Computed values

Calculations on gaseous SiCpF2 (name: (cyclopentadienyl)difluorosilicon) with ωB97X-D3(BJ) yield a Hirshfeld charge of the silicon atom of 0.43 e, a Hirshfeld charge of the cyclopentadienyl ligand of -0.03 e, a Hirshfeld charge on each F atom of -0.20 e, an integrated spin density on the Si atom (Hirshfeld partitioning) of 0.74, an integrated spin density on the cyclopentadienyl moiety (Hirshfeld partitioning) of 0.14 and a Hirshfeld spin population on each F atom of 0.06.
With ωB97X-D3(BJ), we obtain for gaseous Si(OtBu)3 (name: tris(tert-butoxo)silicon) a Hirshfeld charge of the silicon atom of 0.38 e, a Hirshfeld charge on each tert-butoxo ligand of -0.12 e, an integrated spin density on the Si atom (Hirshfeld partitioning) of 0.67 and a Hirshfeld spin population on each tert-butoxo ligand of 0.11.
With ωB97X-D3(BJ), we obtain for gaseous SiCl3(dmae) (name: trichloro(2-dimethylaminoethoxy)silane) a Hirshfeld charge of the silicon atom of 0.40 e, a lowest Hirshfeld (stockholder) charge at any one chlorine centre of -0.12 e, a most positive chlorine Hirshfeld atomic charge of -0.10 e and a Hirshfeld charge on the 2-dimethylaminoethoxo ligand of -0.08 e.
Calculations on gaseous SiH3(iPr)⁺ (doublet, cation of: isopropylsilane) with ωB97X-D3(BJ) yield a Hirshfeld charge of the silicon atom of 0.52 e, a partial charge (Hirshfeld) per terminal H on the central Si of -0.02 e, a q_Hirshfeld(iPr) of 0.54 e, an integrated spin density on the Si atom (Hirshfeld partitioning) of 0.24, a Hirshfeld spin population of each monatomic H ligand on the central Si of 0.02 and a Hirshfeld spin population on the isopropyl ligand of 0.70.
Calculations on gaseous SiHI⁺ (doublet, cation of: iodosilylene) with ωB97X-D3(BJ) yield a Hirshfeld charge of the silicon atom of 0.62 e, a Hirshfeld charge of the hydrogen atom of 0.03 e, a Hirshfeld charge of the iodine atom of 0.34 e, an integrated spin density on the Si atom (Hirshfeld partitioning) of 0.67, an integrated spin density on the H atom (Hirshfeld partitioning) of 0.12 and an integrated spin density on the I atom (Hirshfeld partitioning) of 0.21.
With ωB97X-D3(BJ), we obtain for gaseous Si(NMe2)4 (name: tetrakis(dimethylamino)silane) a Hirshfeld charge of the silicon atom of 0.46 e and a Hirshfeld partial charge on each N(CH3)2 ligand of -0.12 e.
Calculations on gaseous SiFI3⁺ (doublet, cation of: fluorotriiodosilane) with ωB97X-D3(BJ) yield a Hirshfeld charge of the silicon atom of 0.34 e, a Hirshfeld charge of the fluorine atom of -0.14 e, a lowest Hirshfeld (stockholder) charge at any one iodine centre of 0.17 e, a most positive iodine Hirshfeld atomic charge of 0.31 e, an integrated spin density on the Si atom (Hirshfeld partitioning) of 0.01 and an integrated spin density on the F atom (Hirshfeld partitioning) of 0.00.
Calculations on gaseous SiH3(NH2)⁺ (doublet, cation of: aminosilane) with ωB97X-D3(BJ) yield a Hirshfeld charge of the silicon atom of 0.54 e, a lowest Hirshfeld charge of any monatomic H ligand on the Si centre of -0.01 e, a most positive charge from Hirshfeld population analysis for a terminal hydrogen attached to the silicon centre of 0.00 e, a sum of Hirshfeld atomic charges in the amido ligand of 0.48 e, an integrated spin density on the Si atom (Hirshfeld partitioning) of 0.06 and a lowest spin population from Hirshfeld analysis for a terminal hydrogen attached to the silicon centre of 0.01.
With ωB97X-D3(BJ), we obtain for gaseous Si(vinyl)2⁻ (doublet, anion of: divinylsilicon) a Hirshfeld charge of the silicon atom of -0.22 e, a Hirshfeld charge on each vinyl ligand of -0.39 e, an integrated spin density on the Si atom (Hirshfeld partitioning) of 0.55 and a Hirshfeld spin population on each vinyl ligand of 0.22.
Calculations on gaseous SiH2(NCMe)⁻ (doublet, in loosely held pieces, anion of: (acetonitrile)dihydridosilicon) with ωB97X-D3(BJ) yield a Hirshfeld charge of the silicon atom of -0.55 e and an integrated spin density on the Si atom (Hirshfeld partitioning) of 0.86.
With ωB97X-D3(BJ), we obtain for gaseous SiCl3(OCH2CF3)⁻ (doublet, anion of: trichloro(2,2,2-trifluoroethoxy)silane) a Hirshfeld charge of the silicon atom of 0.22 e, a lowest Hirshfeld (stockholder) charge at any one chlorine centre of -0.34 e, a most positive chlorine Hirshfeld atomic charge of -0.23 e, a Hirshfeld charge on the 2,2,2-trifluoroethoxo ligand of -0.33 e, an integrated spin density on the Si atom (Hirshfeld partitioning) of 0.54 and a minimum stockholder (Hirshfeld) spin population at an individual Cl atom of 0.06.
With ωB97X-D3(BJ), we obtain for gaseous Si(OH)⁺ (singlet, cation of: hydroxosilicon) a Hirshfeld charge of the silicon atom of 0.92 e and a charge on the hydroxy group from Hirshfeld population analysis of 0.08 e.